DFT results

At the rev-vdW-DF2//r²SCAN+rVV10 level, the etch step (*O)2SiF2 + HF(g) + HF(g) → (*O)SiF3 + *OH + HF(g) (HF breaking the Si-O back bond, with a second HF as the proton's relay) on amorphous SiO₂ slab with an areal density of 4.1 OH per nm² (1.45 nm² cell, Si site starting with 1.58 and 1.58 Å bonds to F and 1.59 and 1.61 Å bonds to O) (remark: not checked against measurements; one patch of a glass that a learned potential made; one site of one small amorphous model; the reference surface relaxed to a lower form; the surface is metastable, as it has a lower form) shows a co-adsorption energy of both molecules before reaction (negative if bound) of -1.06 eV, a reaction energy (from the separated reactants to the separated products) of -0.23 eV, a reaction energy (from the separated reactants to the separated products, at the best site found) of -0.53 eV and a reaction energy (from the separated reactants to the adsorbed products, before desorption) of -0.91 eV. At the HSE06-D3(BJ)//r²SCAN+rVV10 level, the etch step (*Si)2(*SiH)SnF + HF(g) + H2O(g) → (*Si)(*SiH)SnF2 + *SiH + H2O(g) (HF breaking the Sn-Si back bond, with H2O as the proton's relay; Sn in place of the reacting Si atom) on silicon (100)-(2×1) with a single hydrogen on each dimer atom (lateral cell area of 1.18 nm²) (remark: not checked against measurements) shows a co-adsorption energy of both molecules before reaction (negative if bound) of -1.03 eV, a reaction energy (from the separated reactants to the separated products) of 0.15 eV, a reaction energy (from the separated reactants to the adsorbed products, before desorption) of -0.33 eV and a desorption energy of the gaseous product of 0.48 eV.